DFT (r2SCAN) run on cubic IrSn2 (Fm-3m) finished: density of electronic states g(E) within roughly 0.4 eV on either side of the Fermi level = 0.415 states/eV per atom
PET-MAD-S 1.6 (machine-learned potential) run on orthorhombic cesium tetrabromogallate (Pnma) finished: E_form = -1.56 eV per atom
r2SCAN+rVV10 run on BeH2 (I-42d), (110) surface, 13.9 Å film finished: calculated lowest direct bandgap = 4.699 eV
DFT-LDA run on MgYAl, film, in (10-10) orientation,, thickness t ≈ 9 Å finished: density of electronic states g(E) within roughly 0.2 eV on either side of the Fermi level = 1.036 states/eV per atom
DFT (r2SCAN) run on orthorhombic MgY2Rh4P3 (C222) finished: lattice parameter a = 5.541 Å, b lattice parameter = 5.541 Å, unit-cell parameter c = 10.66 Å
DFT-LDA run on monoclinic InSb5Te9 (Cm) finished: calculated band gap = 0.00 eV
OFR2 run on tetragonal Ba2Pd4ZnAs3 (P-4m2), neutral Zn on the As site (4-fold site), 30-atom supercell finished: density of electronic states g(E) within roughly 0.4 eV on either side of the Fermi level = 0.535 states/eV per atom
hybrid DFT (HSE06) run on orthorhombic LaPdZn2Si (Imm2), (100) facet, film thickness 8.5 Å (remark: doubtful: it includes the strain energy of another functional's geometry) finished: surface energy per unit area = 1.09 J m-2
DFT (r2SCAN) run on NiCuSb2 (P-3m1), (11-20) surface, 4.0 Å film finished: WF = 4.37 eV
vdW-DF3-opt2 run on Hf3C2Si (P63/mmc), Ge substituting for Si, 12.5% Ge finished: density of electronic states g(E) within roughly 0.4 eV on either side of the Fermi level = 0.271 states/eV per atom
r2SCAN+rVV10 run on orthorhombic Mn2Co3Al (Cmmm), (010) facet, film thickness 11.9 Å finished: magnetic moment = 1.61 Bohr magnetons per atom
DFT (PBEsol) run on monoclinic Li2BaSrBi2 (C2/m) finished: harmonic mean of the directional hole effective masses = 0.100 mₑ, shear modulus (VRH average) = 23.81 GPa, VRH-averaged elastic modulus E = 56.71 GPa, VRH Poisson's ratio = 0.191, longitudinal sound velocity vl (polycrystalline) = 3.217 km s⁻¹, vt (polycrystal) = 1.989 km s⁻¹